Calculated properties

[r2SCAN] Li₂ErTmS₄ (space group P2/m): density of states effective mass for electrons = 1.1 m_0, N_c at 300 K = 2.8e+19 cm^-3, splitting between the lowest and second-lowest conduction bands = 0.01 eV, effective hole mass = 0.95 m_0, valence-band density-of-states effective mass = 2.8 m_0, N_V (300 K) = 1.2e+20 cm^-3
[r2SCAN+rVV10] TaOBr3 (space group C2/m): density of states effective mass for electrons = 5.3 m_0, N_c at 300 K = 3.1e+20 cm^-3, splitting between the lowest and second-lowest conduction bands = 0.00 eV, effective hole mass = 1.8 m_0, valence-band density-of-states effective mass = 3.7 m_0, N_V (300 K) = 1.8e+20 cm^-3
[r2SCAN+rVV10] CsH₂Br₃ (space group C2/c): density of states effective mass for electrons = 0.38 m_0, N_c at 300 K = 5.8e+18 cm^-3, splitting between the lowest and second-lowest conduction bands = 0.45 eV, effective hole mass = 3.0 m_0, valence-band density-of-states effective mass = 3.3 m_0, N_V (300 K) = 1.5e+20 cm^-3
[r2SCAN+U] CuMnO₃ (space group P-1): density of states effective mass for electrons = 1.0 m_0, N_c at 300 K = 2.5e+19 cm^-3, E(next same-spin CB) − E(lowest CB) = 0.53 eV, spin splitting between the conduction band edges = 1.91 eV, effective hole mass = 2.3 m_0, valence-band density-of-states effective mass = 3.3 m_0
[r2SCAN+rVV10] C₄H₂N₃O₄Rb (space group P2₁/c): density of states effective mass for electrons = 3.7 m_0, N_c at 300 K = 1.8e+20 cm^-3, splitting between the lowest and second-lowest conduction bands = 0.00 eV, effective hole mass = 13 m_0, valence-band density-of-states effective mass = 18 m_0, N_V (300 K) = 1.9e+21 cm^-3
[r2SCAN] LiBi(BO₃)₂ (space group R-3): density of states effective mass for electrons = 2.3 m_0, N_c at 300 K = 8.7e+19 cm^-3, effective hole mass = 3.0 m_0, valence-band density-of-states effective mass = 16 m_0, N_V (300 K) = 1.5e+21 cm^-3, splitting of the top two valence bands = 0.00 eV
[r2SCAN+rVV10] C₉H₁₂N₂O₅ (space group P2₁): density of states effective mass for electrons = 6.3 m_0, N_c at 300 K = 3.9e+20 cm^-3, splitting between the lowest and second-lowest conduction bands = 0.00 eV, effective hole mass = 12 m_0, valence-band density-of-states effective mass = 6.6 m_0, N_V (300 K) = 4.3e+20 cm^-3
[r2SCAN+rVV10] C₄H₆Cl₄Cu₄N₄ (space group P2₁/c): density of states effective mass for electrons = 8.0 m_0, N_c at 300 K = 5.6e+20 cm^-3, splitting between the lowest and second-lowest conduction bands = 0.00 eV, effective hole mass = 4.5 m_0, valence-band density-of-states effective mass = 4.6 m_0, N_V (300 K) = 2.4e+20 cm^-3